| Compound | Symmetry | Functional | Result |
|---|---|---|---|
| orthorhombic Ag3NiY2 | No. 25 | r²SCAN | Fermi-level DOS projected onto Y 4d orbitals (per eV per Y atom) 1.11; Fermi-level DOS projected onto Ni 3d orbitals (per eV per Ni atom) 0.49; Fermi-level DOS projected onto Ag 4d orbitals (per eV per Ag atom) 0.047 |
| tetragonal Sn3ZnRh4La2 | No. 115 | r²SCAN | Fermi-level DOS projected onto La 5d orbitals (per eV per La atom) 0.95; Fermi-level DOS projected onto La 4f orbitals (per eV per La atom) 0.11; Fermi-level DOS projected onto Rh 4d orbitals (per eV per Rh atom) 0.56; Fermi-level DOS projected onto Zn 3d orbitals (per eV per Zn atom) 0.014; Fermi-level DOS projected onto Sn 5s orbitals (per eV per Sn atom) 0.042; Fermi-level DOS projected onto Sn 5p orbitals (per eV per Sn atom) 0.59 |
| Sc3P2Te | P-3m1 | r²SCAN | Fermi-level DOS projected onto Sc 3d orbitals (per eV per Sc atom) 0.44; Fermi-level DOS projected onto P 3p orbitals (per eV per P atom) 0.035; Fermi-level DOS projected onto Te 5s orbitals (per eV per Te atom) 0.003; Fermi-level DOS projected onto Te 5p orbitals (per eV per Te atom) 0.051 |
| cubic AgIrMg2 | No. 225 | r²SCAN | Fermi-level DOS projected onto Ir 5d orbitals (per eV per Ir atom) 0.46; Fermi-level DOS projected onto Ag 4d orbitals (per eV per Ag atom) 0.058 |
| CoRuRh6 | P4/mmm | r²SCAN | Fermi-level DOS projected onto Co 3d orbitals (per eV per Co atom) 1.06; Fermi-level DOS projected onto Ru 4d orbitals (per eV per Ru atom) 1.05; Fermi-level DOS projected onto Rh 4d orbitals (per eV per Rh atom) 0.85 |
| orthorhombic Sn2RuLa | No. 63 | r²SCAN | Fermi-level DOS projected onto La 5d orbitals (per eV per La atom) 0.75; Fermi-level DOS projected onto La 4f orbitals (per eV per La atom) 0.11; Fermi-level DOS projected onto Ru 4d orbitals (per eV per Ru atom) 1.12; Fermi-level DOS projected onto Sn 5s orbitals (per eV per Sn atom) 0.053; Fermi-level DOS projected onto Sn 5p orbitals (per eV per Sn atom) 0.40 |
| tetragonal GaMg2SrSi | No. 107 | r²SCAN | Fermi-level DOS projected onto Sr 4d orbitals (per eV per Sr atom) 0.26; Fermi-level DOS projected onto Ga 4s orbitals (per eV per Ga atom) 0.020; Fermi-level DOS projected onto Ga 4p orbitals (per eV per Ga atom) 0.60; Fermi-level DOS projected onto Si 3p orbitals (per eV per Si atom) 0.20 |
| hexagonal Ga2Cu3Y | No. 194 | r²SCAN | Fermi-level DOS projected onto Y 4d orbitals (per eV per Y atom) 0.85; Fermi-level DOS projected onto Cu 3d orbitals (per eV per Cu atom) 0.11; Fermi-level DOS projected onto Ga 4s orbitals (per eV per Ga atom) 0.035; Fermi-level DOS projected onto Ga 4p orbitals (per eV per Ga atom) 0.42 |
| hexagonal Al2Pt3Ti3 | No. 193 | r²SCAN | Fermi-level DOS projected onto Ti 3d orbitals (per eV per Ti atom) 0.77; Fermi-level DOS projected onto Pt 5d orbitals (per eV per Pt atom) 0.15; Fermi-level DOS projected onto Al 3p orbitals (per eV per Al atom) 0.28 |
| orthorhombic IrMoSi | No. 62 | r²SCAN | Fermi-level DOS projected onto Mo 4d orbitals (per eV per Mo atom) 0.52; Fermi-level DOS projected onto Ir 5d orbitals (per eV per Ir atom) 0.19; Fermi-level DOS projected onto Si 3p orbitals (per eV per Si atom) 0.045 |
| tetragonal AlPdLaGe2 | No. 119 | r²SCAN | Fermi-level DOS projected onto La 5d orbitals (per eV per La atom) 0.91; Fermi-level DOS projected onto La 4f orbitals (per eV per La atom) 0.20; Fermi-level DOS projected onto Pd 4d orbitals (per eV per Pd atom) 0.38; Fermi-level DOS projected onto Al 3p orbitals (per eV per Al atom) 0.28; Fermi-level DOS projected onto Ge 4s orbitals (per eV per Ge atom) 0.17; Fermi-level DOS projected onto Ge 4p orbitals (per eV per Ge atom) 0.33 |
| hexagonal Cu4Zr3Si2 | No. 189 | r²SCAN | Fermi-level DOS projected onto Zr 4d orbitals (per eV per Zr atom) 0.73; Fermi-level DOS projected onto Cu 3d orbitals (per eV per Cu atom) 0.11; Fermi-level DOS projected onto Si 3p orbitals (per eV per Si atom) 0.11 |
| monoclinic Mo2Ti2C3 | No. 12 | r²SCAN | Fermi-level DOS projected onto Ti 3d orbitals (per eV per Ti atom) 0.31; Fermi-level DOS projected onto Mo 4d orbitals (per eV per Mo atom) 0.72; Fermi-level DOS projected onto C 2p orbitals (per eV per C atom) 0.099 |
| ScRhIrSn | I-4m2 | r²SCAN | Fermi-level DOS projected onto Sc 3d orbitals (per eV per Sc atom) 0.23; Fermi-level DOS projected onto Rh 4d orbitals (per eV per Rh atom) 0.22; Fermi-level DOS projected onto Ir 5d orbitals (per eV per Ir atom) 0.18; Fermi-level DOS projected onto Sn 5s orbitals (per eV per Sn atom) 0.022; Fermi-level DOS projected onto Sn 5p orbitals (per eV per Sn atom) 0.17 |
| tetragonal CuNiBaAs2 | No. 119 | r²SCAN | Fermi-level DOS projected onto Ba 5d orbitals (per eV per Ba atom) 0.41; Fermi-level DOS projected onto Ni 3d orbitals (per eV per Ni atom) 0.85; Fermi-level DOS projected onto Cu 3d orbitals (per eV per Cu atom) 0.20; Fermi-level DOS projected onto As 4s orbitals (per eV per As atom) 0.033; Fermi-level DOS projected onto As 4p orbitals (per eV per As atom) 0.57 |
| hexagonal Co3Na5F12 | No. 189 | r²SCAN+U | Fermi-level DOS projected onto Co 3d orbitals (per eV per Co atom) 2.75; Fermi-level DOS projected onto F 2p orbitals (per eV per F atom) 0.11 |